{"formula": "monoclinic HfO2", "sg": "P21/c, No. 14", "case": "Y_Hf-Cu_i complex, charge -1, spin 1/2, about C1 symmetry, nucleus: O with 1 Cu at 1.97 Å and 3 Hf at 2.12 to 2.16 Å, 1.97 Å from the atom with the most spin", "xc": "PBEsol on HSE06 geometries", "remark": "this charge is never the stable one", "¹⁷O isotropic hyperfine coupling constant [MHz]": -25.7, "uniaxial hyperfine constant b of the oxygen-17 nucleus (A∥ = a + 2b) [MHz]": -11.8, "¹⁷O C_Q [MHz]": -2.04, "∫(ρ↑ − ρ↓) dV over the atom's Voronoi cell [electrons]": 0.074}